Calculated properties

compound  symmetry  theory  bulk modulus K [GPa]
C₁₃H₁₇BO₃  P1̄  r²SCAN+rVV10  8